InGaZnO4 quenched into the amorphous state at 3 K ps⁻¹, Zn atom (bonded to 5 O at 1.92 to 2.38 Å), defect-free quenched configuration #3 by DFT (r2SCAN) (remark: such values missed their lab check; a learned potential made the glass) => ⁶⁷Zn NMR quadrupolar coupling parameter C_Q -22.0 MHz, ηQ 0.63